Computed values

Compound & Space group & Case & Functional & Result \\
\hline
Ca$_{2}$Ga$_{4}$Sr & Immm, #71 & biaxial ε$_{∥}$ = +1.2%, (001) plane & PET-OMAD-S (machine-learned potential) & strain energy per atom 1.735 meV atom⁻¹; mean in-plane stress (negative in compression) 0.879 GPa \\
ordered Ga$_{0.625}$In$_{0.375}$As & P3m1, #156 & - & r²SCAN & atomic volume 25 Å^3/atom \\
Ga$_{2}$Ir$_{2}$MgY & P-3m1, #164 & biaxial ε$_{∥}$ = -2%, (0001) plane & SCAN+rVV10 & electronic DOS in a window of about ±0.2 eV centered on the Fermi energy 0.306 states/eV per atom; strain energy per atom 14.48 meV atom⁻¹; mean in-plane stress (negative in compression) -7.364 GPa \\
Heusler InPd$_{2}$Sc & Fm-3m, #225 & constrained to the TiPd$_{2}$In lattice & LAK & electronic DOS in a window of about ±0.2 eV centered on the Fermi energy 0.471 states/eV per atom; mean Fermi velocity ⟨v$_{F}$⟩ 6.819 10⁵ m/s \\